Calculated properties

formula, system, method, remark, result
orthorhombic Pca2_1 Hf0.5Zr0.5O2 with Y and Ti on 6.25% and 3.12% of the cation sites and compensating V_O on 1.56% of the O sites, "zero stress, one Zr15Hf14Y2TiO63 SQS supercell, coherent switching, oxygen moving across the cation planes, Pbcm pathway", LDA, not checked against measurements, "barrier height for polarization switching 140.1 meV per formula unit; energy of the switched state relative to the initial state, with the dopant sites unchanged 6.5 meV per formula unit; switched charge density along c divided by two (Ps) 67.4 μC/cm2"
polar Pca2₁ HfO2 containing Mg on 3.12% of cation sites together with compensating O-site vacancies on 1.56% of O sites, "(111)-oriented film at +1% biaxial strain, single Hf31MgO63 special quasirandom structure, lowest unconstrained polarization-switching path found for 32 formula units", r2SCAN+rVV10, not checked against measurements, barrier height for polarization switching 56.2 meV per formula unit
wurtzite-structure AlN with an overall cation-site Sc fraction of 33.3% and the dopants filling adjacent cation layers along c in turn, "stress-free Al32Sc16N48 supercell, lowest-barrier unconstrained polarization reversal pathway found in 48 f.u.", r2SCAN, not checked against measurements, barrier height for polarization switching 58.2 meV per formula unit
noncentrosymmetric orthorhombic Pca2₁ polymorph of HfO2, "0% biaxially strained (001) film, homogeneous polarization reversal, O ions traversing the metal planes, Pbcm path", r2SCAN, not checked against measurements, barrier height for polarization switching 184.3 meV per formula unit; switched charge density along c divided by two (Ps) 69.3 μC/cm2
"AlN (wurtzite), Ca content 16.7% and Si content 16.7% of cation sites", "stress-free, one Al32Ca8Si8N48 SQS, homogeneous ferroelectric reversal along the path through the layered-hexagonal nonpolar reference", r2SCAN, not checked against measurements, "barrier height for polarization switching 330.4 meV per formula unit; energy of the switched state relative to the initial state, with the dopant sites unchanged -8.0 meV per formula unit; switched charge density along c divided by two (Ps) 127.2 μC/cm2"
polar Pca2₁ HfO2 containing Yb on 6.25% of cation sites together with compensating O-site vacancies on 1.56% of O sites, "zero stress, one Hf30Yb2O63 SQS supercell, coherent switching, oxygen moving across the cation planes, Pbcm pathway", r2SCAN, not checked against measurements, "barrier height for polarization switching 179.2 meV per formula unit; energy of the switched state relative to the initial state, with the dopant sites unchanged 2.7 meV per formula unit; switched charge density along c divided by two (Ps) 68.4 μC/cm2"
"GaN (wurtzite), Ca content 12.5% and Si content 12.5% of cation sites", "stress-free, one Ga36Ca6Si6N48 SQS, homogeneous ferroelectric reversal along the path through the layered-hexagonal nonpolar reference", LDA, not checked against measurements, "barrier height for polarization switching 389.4 meV per formula unit; energy of the switched state relative to the initial state, with the dopant sites unchanged -4.2 meV per formula unit; switched charge density along c divided by two (Ps) 132.1 μC/cm2"
"Hf0.5Zr0.5O2:(Y,Nb) in the polar Pca2₁ phase, on 12.5% and 12.5% of cation sites respectively", "zero stress, single Hf12Zr12Y4Nb4O64 SQS, homogeneous polarization switching via the tetragonal phase", LDA, not checked against measurements, "barrier height for polarization switching 34.8 meV per formula unit; energy of the switched state relative to the initial state, with the dopant sites unchanged -3.5 meV per formula unit; switched charge density along c divided by two (Ps) 56.1 μC/cm2"
scandium-doped wurtzite AlN (8.33% of cation sites), "stress-free, one Al44Sc4N48 SQS, homogeneous ferroelectric reversal along the path through the layered-hexagonal nonpolar reference", LDA, not checked against measurements, "barrier height for polarization switching 147.9 meV per formula unit; energy of the switched state relative to the initial state, with the dopant sites unchanged 0.0 meV per formula unit"
"GaN (wurtzite), Zn content 12.5% and Zr content 12.5% of cation sites", "stress-free, one Ga36Zn6Zr6N48 SQS, homogeneous ferroelectric reversal along the path through the layered-hexagonal nonpolar reference", r2SCAN+rVV10, not checked against measurements, "barrier height for polarization switching 310.9 meV per formula unit; energy of the switched state relative to the initial state, with the dopant sites unchanged -4.1 meV per formula unit; switched charge density along c divided by two (Ps) 123.4 μC/cm2"
polar Pca2₁ ZrO2 containing Sr on 3.12% of cation sites together with compensating O-site vacancies on 1.56% of O sites, "(001) film, +2% biaxial strain, Zr31SrO63 SQS cell, homogeneous polarization switching via Pbcm with O crossing the cation planes", HSE06 on r2SCAN+rVV10 geometries, not checked against measurements, barrier height for polarization switching 174.5 meV per formula unit
cadmium-doped wurtzite ZnO (25% of cation sites), "stress-free, one Zn36Cd12O48 SQS, homogeneous ferroelectric reversal along the path through the layered-hexagonal nonpolar reference", LDA, not checked against measurements, "barrier height for polarization switching 108.9 meV per formula unit; energy of the switched state relative to the initial state, with the dopant sites unchanged 0.7 meV per formula unit; switched charge density along c divided by two (Ps) 82.1 μC/cm2"